First-principles data

r2SCAN+rVV10 gives monoclinic C15H13BrO3S [P2_1] a nearest neighbours (C–H) of 1.08 Å, a nearest neighbours (C–O) of 1.24 Å, a nearest neighbours (C–C) of 1.35 Å, a nearest neighbours (C–S) of 1.70 Å and a nearest neighbours (C–Br) of 1.89 Å.
r2SCAN+rVV10 predicts that monoclinic C10H20Cl2N2O2Si2 [P2_1/c] has a nearest neighbours (H–C) of 1.09 Å, a nearest neighbours (C–O) of 1.26 Å, a nearest neighbours (N–C) of 1.32 Å, a nearest neighbours (Si–C) of 1.86 Å and a nearest neighbours (Si–Cl) of 2.31 Å.
r2SCAN gives tetragonal Nb5As4 [I4/m] a nearest neighbours (Nb–As) of 2.64 Å.
r2SCAN+U+rVV10 gives triclinic CsMnSeBr6 [P1] a nearest neighbours (Se–Br) of 2.39 Å, a nearest neighbours (Mn–Br) of 2.48 Å and a nearest neighbours (Cs–Br) of 3.59 Å.
r2SCAN+U gives trigonal TlCdPuBr6 [P-31c] a nearest neighbours (Cd–Br) of 2.79 Å, a nearest neighbours (Pu–Br) of 2.90 Å and a nearest neighbours (Tl–Br) of 3.33 Å.
r2SCAN gives Ag2Au2Zn [Cmc21] a nearest neighbours (Au–Zn) of 2.60 Å, a nearest neighbours (Ag–Zn) of 2.68 Å and a nearest neighbours (Ag–Au) of 2.80 Å.
r2SCAN gives rhombohedral Zr6SbN [R-3] a nearest neighbours (Zr–N) of 2.25 Å and a nearest neighbours (Zr–Sb) of 3.11 Å.
r2SCAN predicts that orthorhombic Pd2Tl [Pnma] has a nearest neighbours (Pd–Tl) of 2.76 Å.